First-principles data

| compound | space group | system | measured | theory | remark | result |
|---|---|---|---|---|---|---|
| Hf2NbTi2C5 | R-3m | V substituting for Ti, 1 in 8 | - | HSE06 | - | density of states within about 0.4 eV of the Fermi level 0.180 states/eV per atom |
| tetragonal Au-Al compound AuAl | P4/nmm | (100) slab, 10.6 Å film | - | PBEsol | - | density of states within about 0.2 eV of the Fermi level 0.315 states/eV per atom |
| cubic Nb-Ir compound NbIr₃ | Pm-3m | - | - | r2SCAN+SOC | - | density of states within about 0.2 eV of the Fermi level 0.355 states/eV per atom; mean Fermi velocity 6.114 10⁵ m/s |
| rhombohedral Ni₃Se₂ | - | (0001) slab, 14.2 Å film | - | LDA | - | work function 5.27 eV |
| trigonal hafnium tin platinum sulfide HfSnPtS₆ | P3m1 | Ge at the Sn position (Ge_Sn), 1 in 4 | - | LDA | - | calculated widest gap near the Fermi level 0.536 eV; calculated gap between filled and empty levels 0.536 eV |
| Tl2Au4S3 | Pmmn | neutral H interstitial, 36-atom cell | undoped Tl2Au4S3 (phase not stated): band gap = 1.63 eV (direct) | r2SCAN+rVV10 | - | calculated widest gap near the Fermi level 1.259 eV; calculated gap between filled and empty levels 0.000 eV |
| Ni3C | R-3c | F substituting for C, 1 in 8 | - | r2SCAN+rVV10 | doubtful: the average over energy may be far from the value at the Fermi level itself, and can even change the other way | density of states within about 0.4 eV of the Fermi level 0.649 states/eV per atom |
| O1-NiO2 | P-3m1 | P substituting for O, 1 in 18 | - | HSE06+D3(BJ) | doubtful: it includes the strain energy of another functional's geometry | substitution energy -3.16 eV |
| Mg2Sc6O | Fm-3m | - | - | PBEsol | - | lowest optical phonon at the zone centre (negative if imaginary) 60.63 cm⁻¹ |
| pyrochlore Ti₂Gd₂O₇ | - | Lu at the Gd position (Lu_Gd), 1 in 8 | undoped Ti2Gd2O7 (cubic pyrochlore, Fd-3m): band gap = 3.5 eV | HSE06 | - | calculated widest gap near the Fermi level 4.447 eV; calculated gap between filled and empty levels 4.447 eV; net spin moment of the cell 49 μB; largest spin moment on one atom 6.835 μB |
| double perovskite TiZnLa₂O₆ | - | (010) slab, 5.6 Å film | - | r2SCAN+rVV10 | - | surface energy 1.32 J/m2 |
| tetragonal strontium silver arsenide SrAg₆As₂ | P4/mmm | Cu at the Ag position (Cu_Ag) (site 1 of 3), 1 in 24 | - | HSE06 | - | substitution energy 0.32 eV |
| CdAl4As2P2S | Pm | - | - | PBEsol+D3(BJ) | - | mean electron mass 0.32 m_e |
| Y2SiSe | I41/amd | (110) surface, 8.1 Å film | - | HISS | doubtful: it includes the strain energy of another functional's geometry | surface energy 1.37 J/m2 |
| Zr4Rh4Sb3As | P-43m | - | - | PBEsol | doubtful | mean electronic relative permittivity 16.52; long-wavelength refractive index (mean over directions) 4.064 |
| Sr2SnO4 | Cmce | P substituting for O (4-fold site), 1 in 16 | - | HSE06 | - | lattice constant a 5.862 Å; lattice constant b 12.33 Å; lattice constant c 6.085 Å; mean distance from the doped site to its 2 nearest neighbours 2.510 Å; change in volume per atom 6.038 % |
| orthorhombic Ca-Y-Zn compound CaYZn₄ | Immm | (100) slab, 6.6 Å film | - | PBEsol | - | surface energy 1.25 J/m2 |
| monoclinic gallium aluminum antimonide Ga₂AlSb₃ | Cm | neutral Sb-site vacancy (V_Sb) (next to 2 Al and 2 Ga), 36-atom cell, from the pure elements | - | MS1 | doubtful: it includes the strain energy of another functional's geometry | defect formation energy 3.20 eV |
| hexagonal calcium nickel phosphide Ca₂Ni₁₂P₇ | P-6 | Mg at the Ca position (Mg_Ca) (15-fold site), 1 in 4 | - | r2SCAN | - | density of states within about 0.4 eV of the Fermi level 0.524 states/eV per atom |
| Ba8Rh3Ag | R-3m | neutral Ag-on-Rh antisite, 24-atom cell | - | r2SCAN | - | density of states within about 0.4 eV of the Fermi level 0.632 states/eV per atom |
| tetragonal barium aluminum sulfide BaAl₂S₄ | P4/nbm | (100) slab, 11.5 Å film | bulk BaAl2S4 (cubic, Pa-3): band gap = 4.1 eV | HISS+SOC | - | calculated smallest direct gap 4.928 eV |
| rhombohedral gold indium oxide AuInO₂ | R-3m | neutral Au self-interstitial (Auᵢ), 28-atom cell | - | r2SCAN | - | density of states within about 0.4 eV of the Fermi level 0.073 states/eV per atom |
| cubic scandium zinc oxide Sc₃ZnO | Pm-3m | neutral Sc-site vacancy (V_Sc), 40-atom cell | - | PBEsol | - | density of states within about 0.4 eV of the Fermi level 0.589 states/eV per atom |
| rhombohedral ZnGeSn₂O₆ | R3 | Cu at the Zn position (Cu_Zn), 1 in 4 | - | r2SCAN | - | lattice constant a 5.421 Å; lattice constant c 14.11 Å; mean distance from the doped site to its 6 nearest neighbours 2.414 Å; change in volume per atom 0.144 % |
| Sn6SiO8 | F-43m | Bi substituting for Sn, 8.33% Bi | - | WC | - | calculated widest gap near the Fermi level 0.532 eV; calculated gap between filled and empty levels 0.000 eV |
| monoclinic Pd₂Te₂SeS | P2₁ | neutral S antisite on the Te site (S_Te) (site 1 of 2), 24-atom cell, from the pure elements | - | r2SCAN | doubtful: it includes the strain energy of another functional's geometry | defect formation energy -0.41 eV |
| rhombohedral Ni-Sn-Bi compound NiSnBi | R-3m | (11-20) slab, 4.2 Å film | - | HSE06 | doubtful | calculated smallest direct gap 0.489 eV |
| monoclinic BiTeSe₄ | P2/m | free-standing 2D crystal, 2 layers | - | optB86b-vdW | - | density of states within about 0.2 eV of the Fermi level 0.492 states/eV per atom |
| tetragonal beryllium cadmium oxide BeCdO₂ | I-42d | (110) slab, 4.9 Å film | - | TASK | - | ionization energy 5.56 eV |
| tetragonal potassium rhodium arsenide KRh₂As₂ | I4/mmm | - | - | r2SCAN+SOC | - | density of states within about 0.2 eV of the Fermi level 0.309 states/eV per atom |
| monoclinic La-Rh-In compound La₃Rh₂In₃ | C2/m | (010) slab, 9.6 Å film | - | HSEsol | - | calculated band gap 0.00 eV |
| orthorhombic Cu₂CaSiSe₄ | I222 | - | - | r2SCAN | - | energy of formation -0.78 eV/atom |